Simulation summary

1. Cu (copper) in Fm-3m, relaxed [100] tensile loading at a fixed hydrostatic pressure of −2 GPa, stress and strain measured from equilibrium at that pressure: r²SCAN (remark: past the first instability in r2SCAN) shortest interatomic distance d(Cu–Cu) at the highest stress for pairs that were neighbours before straining 2.38 Å, largest separation of initially neighboring copper atoms at the highest stress reached 2.99 Å